Computed values

Task: estimate the DFT (PBEsol) result for the band of the Si-O stretch of O bonded to Hf and Si (mixed with the bend of OH bonded to Hf and Si; one mode per cell) at the reacting site after the step O-HfCl2(OH)* + H2O → O-HfCl(OH)2* + HCl (earlier: HfCl4 binds at O-H and loses Cl as HCl, then H2O replaces the grafted group's Cl with OH, releasing HCl) on α-cristobalite SiO₂(101) surface with 4.9 single silanol groups per nm² (supercell cross-section 1.6 nm²) (remark: the product may have lower forms).
Answer: mean length of the bonds involved in the stretch 1.625 Å